{"formula": "Pb₂SbTaO₆", "sg": "Amm2", "xc": "HSE06@PBE", "calculated Eg [eV]": 1.2}
{"formula": "LiFe6Ge4", "sg": "R-3m", "xc": "PBEsol", "length of lattice vector a [Å]": 4.960, "c [Å]": 19.14, "D_calc [g/cm3]": 7.725, "mean nearest-neighbour (NN) spacing [Å]": 2.426, "shortest Li nearest-neighbour distance [Å]": 2.432, "maximum distance from Li to its first-shell neighbors [Å]": 2.432, "experimental value": "a = 5.045, c = 19.66 Å (rhombohedral, hexagonal axes); LiFe6Ge4 (monoclinic, C2/m): density 7.1 g/cm³ (directly measured, not X-ray density)"}
{"formula": "ScGaN₂", "sg": "C2/m", "xc": "PBEsol", "mean distance between the gallium site and the 6 closest atoms [Å]": 2.169}
{"formula": "h-BN", "sg": "P63/mmc", "xc": "rev-vdW-DF2", "lowest optical-branch frequency at the BZ center (negative for an imaginary mode) [cm⁻¹]": 36.08}
{"formula": "In5GaNAs5", "sg": "Cm", "case": "+0.75% uniaxial strain along [001]", "xc": "PET-OMat-S (machine-learned potential)", "cell volume per atom [Å³ per atom]": 26}
{"formula": "TiSiO₄", "sg": "F4̄3m", "case": "at the lattice parameters of HfSiO₄", "xc": "PBE0", "calculated lowest direct band-gap energy E_dir [eV]": 6.122}
{"formula": "Ba₂YVO₆", "sg": "Fm3̄m", "xc": "PBE+U", "largest single-site spin moment (m_max) [Bohr magnetons]": 0.000}
{"formula": "ReSSe", "case": "sheet", "xc": "PBE", "vacuum work function [eV]": 4.3}
{"formula": "SiIn", "sg": "I4̄m2", "xc": "PBEsol+SOC", "electronic density of states near the Fermi level (within about 0.2 eV) [states/eV per atom]": 0.496, "average Fermi velocity [10⁵ m/s]": 10.14}
{"formula": "MnZn2Te3", "sg": "Cm", "case": "+0.8% uniaxial strain along [100]", "xc": "PBE", "maximum distance from Te to its first-shell neighbors [Å]": 2.723, "average transverse strain [%]": -0.231}
{"formula": "WMo₃S₃Se₅", "sg": "P3m1", "xc": "LDA", "remark": "doubtful: the gap is so narrow that the bands may be inverted", "reciprocal of the direction-averaged inverse hole effective mass [m_0]": 1.087}
{"formula": "NiFe", "sg": "Pm3̄m", "xc": "WC", "electronic density of states near the Fermi level (within about 0.2 eV) [states/eV per atom]": 1.540, "spin polarization P close to the Fermi level [%]": -81.70, "largest single-site spin moment (m_max) [Bohr magnetons]": 2.694, "experimental value": "Fe0.5Ni0.5 (alloy, Fm-3m): ordered moment 2.6 μB (for Fe, neutron diffraction and magnetometry)"}